crystal; space group; system; method; remark; result
KNaLiP; R3m; -; HSE06 hybrid DFT; -; calculated smallest direct gap 0.758 eV
CdHg3S3Te; Pmn21; -; HSEsol; -; calculated smallest direct gap 0.637 eV
YTlPbI6; P312; -; DFT-LDA; -; calculated smallest direct gap 2.750 eV
Cu2CdHfSe2Te2; Fmm2; +1% biaxial strain in the (001) plane; DFT (PBEsol); -; calculated smallest direct gap 0.801 eV
CsRbHOCl; P1; (001)-plane biaxial strain: -0.75%; HSE06 hybrid DFT; -; calculated smallest direct gap 4.760 eV
scheelite zirconium germanate; -; (001) plane strained biaxially by +4.5%, remaining dimensions unchanged; DD-r2SCANH; -; calculated smallest direct gap 5.913 eV
vanadyl arsenate; P4/nmm; lattice parameters set to VPO5 values; evGW0@r2SCAN; -; calculated smallest direct gap 5.010 eV
Sc2AlGaN4; C2/m; (001)-plane biaxial strain: -1.2%; HSE06 hybrid DFT; -; calculated smallest direct gap 2.871 eV
Ca2CdTe2S; Immm; -; DD-r2SCANH; -; calculated smallest direct gap 2.742 eV
Mg4STe3; Cm; -; optB88-vdW; -; calculated smallest direct gap 2.086 eV
Be2CdZn2S5; R3m; -; DFT (PBEsol); -; calculated smallest direct gap 2.097 eV
B4P2NSb; P-4m2; -; HSE06 hybrid DFT; doubtful; calculated smallest direct gap 0.309 eV
Sr3Ag2Mg2P4; P-3m1; (10-10)-plane biaxial strain: +2%; HSE06 hybrid DFT; -; "calculated smallest direct gap 1.052 eV; energy relative to the unstrained cell 6.630 meV/atom; mean in-plane stress, positive in tension 2.197 GPa"
BeCu2BrCl3; Cm; (010) plane strained biaxially by -2.4%, remaining dimensions unchanged; RS-DDH; -; calculated smallest direct gap 4.908 eV
BeCdGe2As4; I-4; +2% strain along [001], no Poisson relaxation; DSH+SOC; -; calculated smallest direct gap 0.888 eV
SnGe3Se3Te; Pm; -; revTPSS; -; calculated smallest direct gap 0.712 eV